HSE06-D3(BJ) run on NH2-terminated α-cristobalite SiO2(101) (4.9 NH2/nm²), band of the free N-H stretch of weakly hydrogen-bonded NH2 bonded to Hf and Si (one mode per cell) at the reacting site after the step N-H* + HfCl4 → N-HfCl3* + HCl, 1.6 nm² supercell (remark: such values missed their lab check in r2SCAN+rVV10; one of several forms of this termination; the product may have lower forms) finished: ν̃_harm = 3561 cm-1